We ran r2SCAN on the (1 0 0) face of cubic CaSnF6 (space group Fm-3m, #225) (outermost layer F, subsurface CaSnF4) and found that its occupied surface-state level above the bulk VBM is 0.78 eV and its direction-averaged surface stress (tensile positive) is 0.4 N/m. We ran r2SCAN on the (1 0 0) face of orthorhombic Ba2Y3Si2O8F5 (space group Pba2, #32) (outermost layer F, subsurface O) and found that its occupied surface-state level above the bulk VBM is 1.11 eV, its depth of empty surface states below the conduction band minimum is 0.28 eV and its direction-averaged surface stress (tensile positive) is 1.2 N/m. When the (0 1 0) face of monoclinic Ca2CrVO7 (space group Cm, #8) (outermost layer Ca, subsurface 2 O) is calculated with r2SCAN+U, the occupied surface-state level above the bulk VBM is 0.25 eV and the direction-averaged surface stress (tensile positive) is 0.2 N/m. We ran r2SCAN on the (10-14) face of nordenskiöldine (CaSn(BO3)2) (outermost layer O, subsurface O and B) and found that its occupied surface-state level above the bulk VBM is 0.81 eV, its depth of empty surface states below the conduction band minimum is 0.52 eV and its direction-averaged surface stress (tensile positive) is 1.4 N/m. When the (01-12) surface of BaZnMo2O8 (space group P-3m1) (ending in 2 O over O) is calculated with r2SCAN, the occupied surface-state level above the bulk VBM is 0.38 eV and the direction-averaged surface stress (tensile positive) is 0.6 N/m. When the (101) surface of tetragonal LaVO4 (space group I41/amd) (ending in La over 2 O) is calculated with r2SCAN, the occupied surface-state level above the bulk VBM is 0.23 eV and the direction-averaged surface stress (tensile positive) is 0.5 N/m. We ran r2SCAN on the (10-11) face of rhombohedral ordered In1.5Ga0.5O3 (space group R-3, #148) (outermost layer a half layer of Ga, subsurface O) and found that its occupied surface-state level above the bulk VBM is 1.08 eV and its direction-averaged surface stress (tensile positive) is 0.8 N/m. When the (01-12) surface of ZnWF6 (space group R-3) (ending in half a plane of F over 2 F and ZnW) is calculated with r2SCAN+U, the occupied surface-state level above the bulk VBM is 0.34 eV and the direction-averaged surface stress (tensile positive) is 0.2 N/m. We ran r2SCAN on the (1 0 -1) face of monoclinic Ga4NbO8 (space group C2/m, #12) (outermost layer O, subsurface Ga, O and Ga) and found that its occupied surface-state level above the bulk VBM is 0.17 eV and its direction-averaged surface stress (tensile positive) is 0.1 N/m. We ran r2SCAN+U on the (0 1 0) face of β-nickel pyrophosphate (outermost layer Ni, subsurface 2 O) and found that its occupied surface-state level above the bulk VBM is 0.32 eV, its depth of empty surface states below the conduction band minimum is 0.34 eV and its direction-averaged surface stress (tensile positive) is 0.8 N/m. When the (110) surface of La4As2O3S6 (space group Iba2) (ending in S over As, S and La) is calculated with r2SCAN, the occupied surface-state level above the bulk VBM is 0.15 eV and the direction-averaged surface stress (tensile positive) is 0.1 N/m. When the (110) surface of Cs3Co(NO2)6 (space group Fm-3) (ending in O (out of N2O) over 2 O, 2 N (out of N2O) and O) is calculated with r2SCAN+U, the occupied surface-state level above the bulk VBM is 0.61 eV and the direction-averaged surface stress (tensile positive) is 0.0 N/m.